Simulation summary

RPBE predicts that GaNiLa (101) in No. 62 (remark: on (101), next to Ga, La and Ni) has an activation barrier Ea for dissociating gaseous N2 on the surface, calculated with the RPBE functional of 0.42 eV, an activation barrier Ea for N2(ads) dissociation calculated with the RPBE functional of 0.85 eV, a transition-state energy ETS for dissociative adsorption of N2 with the RPBE functional of 0.42 eV and a DFT-RPBE energy of side-by-side N2 dissociation products of -1.14 eV.